{"formula": "Nb2 Ni1 S4 Se2", "sg": "C2/m", "case": "at 300 K", "xc": "r2SCAN+rVV10", "force from third-order IFCs as % of that from second-order IFCs at classical thermal displacements": 15, "percentage of the inverse lifetime of heat-carrying phonons due to four-phonon collisions": 5, "wave-like tunneling share of κL in percent": 1}
{"formula": "MnTa2O6", "sg": "Pbcn", "case": "at 300 K", "xc": "r2SCAN+U", "force from third-order IFCs as % of that from second-order IFCs at classical thermal displacements": 15, "percentage of the inverse lifetime of heat-carrying phonons due to four-phonon collisions": 3, "wave-like tunneling share of κL in percent": 9}
{"formula": "Zn3InGaO6", "sg": "R3m", "case": "at 600 K", "xc": "r²SCAN", "force from third-order IFCs as % of that from second-order IFCs at classical thermal displacements": 26, "percentage of the inverse lifetime of heat-carrying phonons due to four-phonon collisions": 14, "wave-like tunneling share of κL in percent": 4}
{"formula": "Ge1 In2 S1", "sg": "I-42d", "case": "at 300 K", "xc": "r2SCAN+rVV10", "force from third-order IFCs as % of that from second-order IFCs at classical thermal displacements": 20, "percentage of the inverse lifetime of heat-carrying phonons due to four-phonon collisions": 23, "wave-like tunneling share of κL in percent": 1}
{"formula": "Al2AsP", "sg": "I-42d", "case": "at 300 K", "xc": "r²SCAN", "force from third-order IFCs as % of that from second-order IFCs at classical thermal displacements": 16, "percentage of the inverse lifetime of heat-carrying phonons due to four-phonon collisions": 6, "wave-like tunneling share of κL in percent": 0.00}
{"formula": "Bi1 In1 Ni2 O6", "sg": "R3", "case": "at 300 K", "xc": "r2SCAN+U", "force from third-order IFCs as % of that from second-order IFCs at classical thermal displacements": 15, "percentage of the inverse lifetime of heat-carrying phonons due to four-phonon collisions": 3, "wave-like tunneling share of κL in percent": 2}
{"formula": "Co1 Cu2 O5 Si1", "sg": "C2/m", "case": "at 300 K", "xc": "r2SCAN+U", "force from third-order IFCs as % of that from second-order IFCs at classical thermal displacements": 16, "percentage of the inverse lifetime of heat-carrying phonons due to four-phonon collisions": 15, "wave-like tunneling share of κL in percent": 12}
{"formula": "Be1 Te4 Zn3", "sg": "I-42m", "case": "at 300 K", "xc": "r2SCAN+rVV10", "force from third-order IFCs as % of that from second-order IFCs at classical thermal displacements": 20, "percentage of the inverse lifetime of heat-carrying phonons due to four-phonon collisions": 14, "wave-like tunneling share of κL in percent": 1}
{"formula": "YAl7N8", "sg": "Cm", "case": "at 600 K", "xc": "r²SCAN", "force from third-order IFCs as % of that from second-order IFCs at classical thermal displacements": 17, "percentage of the inverse lifetime of heat-carrying phonons due to four-phonon collisions": 5}
{"formula": "SrZnCr2O8", "sg": "R-3", "case": "at 300 K", "xc": "r²SCAN", "force from third-order IFCs as % of that from second-order IFCs at classical thermal displacements": 14, "percentage of the inverse lifetime of heat-carrying phonons due to four-phonon collisions": 18, "wave-like tunneling share of κL in percent": 31}
{"formula": "MgZn2-type CrBe2", "case": "at 600 K", "xc": "r²SCAN", "force from third-order IFCs as % of that from second-order IFCs at classical thermal displacements": 16, "percentage of the inverse lifetime of heat-carrying phonons due to four-phonon collisions": 4, "wave-like tunneling share of κL in percent": 2}
{"formula": "AlRhF6", "sg": "R-3", "case": "at 600 K", "xc": "r²SCAN", "force from third-order IFCs as % of that from second-order IFCs at classical thermal displacements": 22, "percentage of the inverse lifetime of heat-carrying phonons due to four-phonon collisions": 10, "wave-like tunneling share of κL in percent": 6}
{"formula": "Ni7 Pt1 Si8", "sg": "P-1", "case": "at 300 K", "xc": "r²SCAN", "force from third-order IFCs as % of that from second-order IFCs at classical thermal displacements": 17, "percentage of the inverse lifetime of heat-carrying phonons due to four-phonon collisions": 2}
{"formula": "Pt1 Se2", "sg": "R-3m", "case": "at 600 K", "xc": "r2SCAN+rVV10", "force from third-order IFCs as % of that from second-order IFCs at classical thermal displacements": 20, "percentage of the inverse lifetime of heat-carrying phonons due to four-phonon collisions": 10, "wave-like tunneling share of κL in percent": 0.00}
{"formula": "O9 P3 Ru1", "sg": "P-1", "case": "at 300 K", "xc": "r²SCAN", "force from third-order IFCs as % of that from second-order IFCs at classical thermal displacements": 13, "percentage of the inverse lifetime of heat-carrying phonons due to four-phonon collisions": 24, "wave-like tunneling share of κL in percent": 5}
{"formula": "Be2 Ge1 N4 Si1", "sg": "I-4", "case": "at 300 K", "xc": "r²SCAN", "force from third-order IFCs as % of that from second-order IFCs at classical thermal displacements": 11, "percentage of the inverse lifetime of heat-carrying phonons due to four-phonon collisions": 1, "wave-like tunneling share of κL in percent": 0.00}
{"formula": "O3 Sm1 Ti1", "sg": "Pnma", "case": "at 300 K", "xc": "r2SCAN+U", "force from third-order IFCs as % of that from second-order IFCs at classical thermal displacements": 14, "percentage of the inverse lifetime of heat-carrying phonons due to four-phonon collisions": 5, "wave-like tunneling share of κL in percent": 8}
{"formula": "Dy1 P5", "sg": "P21/m", "case": "at 600 K", "xc": "r²SCAN", "force from third-order IFCs as % of that from second-order IFCs at classical thermal displacements": 23, "percentage of the inverse lifetime of heat-carrying phonons due to four-phonon collisions": 6, "wave-like tunneling share of κL in percent": 4}
{"formula": "Co4 Mn1 Se8", "sg": "F-43m", "case": "at 600 K", "xc": "r²SCAN", "force from third-order IFCs as % of that from second-order IFCs at classical thermal displacements": 26, "percentage of the inverse lifetime of heat-carrying phonons due to four-phonon collisions": 9, "wave-like tunneling share of κL in percent": 4}
{"formula": "Mg1 O10 V4", "sg": "P-1", "case": "at 600 K", "xc": "r2SCAN+U", "force from third-order IFCs as % of that from second-order IFCs at classical thermal displacements": 20, "percentage of the inverse lifetime of heat-carrying phonons due to four-phonon collisions": 9, "wave-like tunneling share of κL in percent": 16}
{"formula": "hexagonal TaSi2", "case": "at 300 K", "xc": "r²SCAN", "force from third-order IFCs as % of that from second-order IFCs at classical thermal displacements": 13, "percentage of the inverse lifetime of heat-carrying phonons due to four-phonon collisions": 2, "wave-like tunneling share of κL in percent": 1}
{"formula": "Cu1 Gd3 S7 Sn1", "sg": "P63", "case": "at 300 K", "xc": "r²SCAN", "force from third-order IFCs as % of that from second-order IFCs at classical thermal displacements": 19, "percentage of the inverse lifetime of heat-carrying phonons due to four-phonon collisions": 9, "wave-like tunneling share of κL in percent": 14}
{"formula": "LiLaTiO4", "sg": "P4/nmm", "case": "at 600 K", "xc": "r²SCAN", "force from third-order IFCs as % of that from second-order IFCs at classical thermal displacements": 20, "percentage of the inverse lifetime of heat-carrying phonons due to four-phonon collisions": 15, "wave-like tunneling share of κL in percent": 28}
{"formula": "Ge1 In2 Ni1 O6", "sg": "R3", "case": "at 600 K", "xc": "r2SCAN+U", "force from third-order IFCs as % of that from second-order IFCs at classical thermal displacements": 20, "percentage of the inverse lifetime of heat-carrying phonons due to four-phonon collisions": 7, "wave-like tunneling share of κL in percent": 10}
{"formula": "Ce3AgSiS7", "sg": "P63", "case": "at 300 K", "xc": "r²SCAN", "force from third-order IFCs as % of that from second-order IFCs at classical thermal displacements": 18, "percentage of the inverse lifetime of heat-carrying phonons due to four-phonon collisions": 9, "wave-like tunneling share of κL in percent": 12}
{"formula": "alpha-Li2MnSnS4", "case": "at 300 K", "xc": "r²SCAN", "force from third-order IFCs as % of that from second-order IFCs at classical thermal displacements": 22, "percentage of the inverse lifetime of heat-carrying phonons due to four-phonon collisions": 11}
{"formula": "ZrRuI6", "sg": "P31m", "case": "at 600 K", "xc": "r2SCAN+rVV10", "force from third-order IFCs as % of that from second-order IFCs at classical thermal displacements": 28, "percentage of the inverse lifetime of heat-carrying phonons due to four-phonon collisions": 29, "wave-like tunneling share of κL in percent": 10}
{"formula": "Al1 Co1 O3", "sg": "R-3", "case": "at 600 K", "xc": "r2SCAN+U", "force from third-order IFCs as % of that from second-order IFCs at classical thermal displacements": 16, "percentage of the inverse lifetime of heat-carrying phonons due to four-phonon collisions": 4, "wave-like tunneling share of κL in percent": 3}
{"formula": "Be1 S1", "sg": "P42/mnm", "case": "at 600 K", "xc": "r²SCAN", "force from third-order IFCs as % of that from second-order IFCs at classical thermal displacements": 24, "percentage of the inverse lifetime of heat-carrying phonons due to four-phonon collisions": 11, "wave-like tunneling share of κL in percent": 1}
{"formula": "Ge1 O6 Sc1 Ta1", "sg": "P42nm", "case": "at 600 K", "xc": "r²SCAN", "force from third-order IFCs as % of that from second-order IFCs at classical thermal displacements": 19, "percentage of the inverse lifetime of heat-carrying phonons due to four-phonon collisions": 8, "wave-like tunneling share of κL in percent": 17}
{"formula": "Na3 O6 Sr2 Ta1", "sg": "C2/m", "case": "at 300 K", "xc": "r²SCAN", "force from third-order IFCs as % of that from second-order IFCs at classical thermal displacements": 18, "percentage of the inverse lifetime of heat-carrying phonons due to four-phonon collisions": 10, "wave-like tunneling share of κL in percent": 7}
{"formula": "EuHBr", "sg": "P4/nmm", "case": "at 300 K", "xc": "r²SCAN", "force from third-order IFCs as % of that from second-order IFCs at classical thermal displacements": 20, "percentage of the inverse lifetime of heat-carrying phonons due to four-phonon collisions": 18, "wave-like tunneling share of κL in percent": 3}